First-principles data

When TiTa2W3 [Cmm2] is calculated with r2SCAN (remark: doubtful), the electron-phonon coupling constant λ is 1.186 and the electrons' mean free path at 300 K is 4.044 nm. We ran r2SCAN on Ba2CN2F2 [P-3m1] (lattice parameters set to Sr2CN2F2 values) and found that its mean distance to the nearest neighbour is 1.968 Å and its mean distance from the Ba site to its 7 nearest neighbours is 2.570 Å. When Sr6SeSTe4 [C2/m] is calculated with r2SCAN, the static permittivity is 11. When Ca3PIBr2 [P4/mmm] is calculated with PBEsol (remark: doubtful), the mean electronic relative permittivity is 5.505 and the long-wavelength refractive index (mean over directions) is 2.346. When CdMgZnSSe2 [Cc] is calculated with HSE06, the theoretical band gap is 2.7 eV. When Lu2TeSeH2 [P-6m2] (superlattice with a 1 + 1 repeat) is calculated with PBEsol, the bulk modulus is 87 GPa. When Li7TaO6 [R3] (-2.4% uniaxial strain along [0001]) is calculated with HSE06, the theoretical band gap is 6.1 eV. When La2Rh3Au [R-3m] is calculated with HISS+SOC, the volume is 19 Å³/atom. We ran PBE0 on Cu2NiSiO4 [P2/m] (+1.6% uniaxial strain along [001], other dimensions held) and found that its lowest optical phonon at the zone centre (negative if imaginary) is 109.0 cm⁻¹. We ran SevenNet-0 (machine-learned potential) on CdAlSiN3 [P21] (-3% biaxial strain in the (100) plane) and found that its lowest optical phonon at the zone centre (negative if imaginary) is 109.4 cm⁻¹. When Pb3Sn3SeS5 [Cm] (ε_biax = +1.5% in the (100) plane, all other strains zero) is calculated with PBEsol, the lowest optical phonon at the zone centre (negative if imaginary) is 42.51 cm⁻¹. We ran HSE06 on Al2AsSb [P-4m2] (-1.2% biaxial strain in the (001) plane) (remark: without LO-TO splitting) and found that its top optical phonon is 374 cm-1. When ordered Cd0.25Hg0.75S0.25Te0.75 [Amm2] (+0.8% biaxial strain parallel to (001)) is calculated with GAM, the energy relative to the unstrained cell is 0.354 meV/atom and the mean in-plane stress, positive in tension is 0.251 GPa. We ran LDA on Mg2AgAlSe4 [I-42m] and found that its mean electron mass is 0.15 m_e. We ran PBE0-1/3 on ZnBe4S2Se3 [Imm2] and found that its theoretical band gap is 4.6 eV. We ran PBEsol on Ti2NbSb [Ama2] and found that its volume is 17 Å³/atom. We ran WC on CsBi2F7 [Cmmm] (+1.5% uniaxial deformation along [001], cell otherwise fixed) and found that its theoretical band gap is 3.5 eV. We ran LDA on Ta3NbPt [Cm] (remark: doubtful: it includes the strain energy of another functional's geometry) and found that its energy of formation is -0.3 eV/atom. We ran TPSSh on SnSe2 [R-3m] and found that its theoretical band gap is 0.9 eV. In the lab, SnSe2 (P-3m1) shows a band gap of 1.02 eV. We ran PBEsol on KAgPtF6 [P312] (lattice parameters set to RbAgPtF6 values) and found that its theoretical smallest direct gap is 2.284 eV. When ZnLaNi2As2 [P-3m1] is calculated with SevenNet-0 (machine-learned potential), the lowest optical phonon at the zone centre (negative if imaginary) is 72.07 cm⁻¹. We ran r2SCAN on Al2SiSe [I-42d] (lattice parameters set to Al2SiTe values) and found that its theoretical smallest direct gap is 1.755 eV. When SrSb [P63/mmc] is calculated with PBEsol, the density is 4.814 g/cm³, the mean distance to the nearest neighbour is 3.302 Å, the lattice constant a is 5.059 Å, the lattice constant c is 6.517 Å and the mean distance from the Sr site to its 6 nearest neighbours is 3.345 Å. When Zr3Co4Zn [R-3m] is calculated with BEEF-vdW, the density of states within about 0.2 eV of the Fermi level is 0.451 states/eV per atom, the spin polarisation near the Fermi level is 55.78 % and the largest spin moment on one atom is 0.919 μB.